formula, symmetry, theory, result
CoHoSi2, "Cmcm, no. 63", DFT-r2SCAN, formation energy from the elements -0.76 eV/atom
Y7Te2, "Pnma, no. 62", r2SCAN+rVV10, shear modulus of elasticity 28 GPa; tensile modulus 71 GPa